First-principles data

rev-vdW-DF2//r2SCAN+rVV10 run on Cl-covered Si(001)-2×1, strained by −3.0% in its plane, reaction GeH4(g) + Cl* → H* + GeH3Cl(g) (exchange with a surface group; the two bonds swap partners) at a surface Si atom, 2.22 nm² cell (remark: not checked against measurements) finished: ΔE_ads before reaction (negative if bound) = -0.14 eV, reaction energy ΔE, separated reactants → separated products = 0.20 eV, E_rxn with the gaseous product still adsorbed, relative to the separated reactants = 0.47 eV